DFT results

Compound; Symmetry; System; Theory; Remark; Result; observed
Si2CGe; Cm, #8; +1% isotropic strain within the (001) plane; DFT-PBEsol; -; "longest Ge bond length in the first coordination shell 2.452 Å; out-of-plane strain ε⊥ for the (001) orientation -0.669 %"; -
gamma-gallium monoselenide; R3m, #160; -2% isotropic strain within the (0001) plane; r²SCAN+D3(BJ); doubtful; me* 0.33 m_0; unstrained GaSe (phase not stated): electron mass = 0.5 m_e (in the basal plane)
K4AsF; R-3m; -; DFT-PBEsol; -; formation energy -0.97 eV per atom; -
CuSnAl4O8; C2/m; -; SevenNet-l3i5 (machine-learned potential); -; formation energy -2.16 eV per atom; -
tantalum vanadium oxide Ta3VO10; Pm, #6; [100] axis strained uniaxially by -1%; DFT (r2SCAN); -; "unit-cell parameter a 3.857 Å; length of lattice vector b 3.794 Å; unit-cell edge length c 12.76 Å; D_calc 6.704 g/cm³; mean nearest-neighbour distance 1.863 Å; distance from vanadium to the closest atom in its first coordination shell 1.606 Å"; -
CuPt-ordered InGaP2; R3m, #160; +1% isotropic strain within the (0001) plane; DFT (LDA); -; cell volume per atom 22.6 Å³ per atom; -
intermetallic Ti2Ru4PtAl3; R3m, #160; [0001] axis strained uniaxially by +1.5%; PET-OMat-S (machine-learned potential); -; "ΔE vs. the undeformed cell 2.412 meV/atom; longitudinal stress in uniaxial tension (+) or compression (−) 3.618 GPa"; -
MnZnSi2O6; C2/c, #15; -; PBE+U; -; "unit-cell parameter a 10.02 Å; length of lattice vector b 9.542 Å; unit-cell edge length c 5.430 Å; conventional unit-cell parameter β 111.5 °"; -
InGaScAlSe6; R3, #146; -; DFT-PBEsol; -; formation energy -0.81 eV per atom; -
CsSb2Se4; P-1; +3% biaxial strain in the (001) plane; PBE+D3(BJ); -; cell volume per atom 31.5 Å³ per atom; -
Cs2PtBr3F3; Fmm2, #42; -; DFT-PBEsol; -; cell volume per atom 28.4 Å³ per atom; -
copper mercury oxide CuHgO2; P3m1, #156; -; DFT-PBEsol; without LO-TO splitting; highest-frequency Γ mode without LO–TO splitting 542 cm^-1; -